compound, system, method, remark, lowest segregation energy relative to the same kind of site in bulk Al3Sc (negative if bound) [eV]
interstitially C-doped Σ5 (310)[001] STGB in Al3Sc (AuCu3 type), solute coverage 0.95 atoms/nm², PBEsol, not checked against measurements, -0.82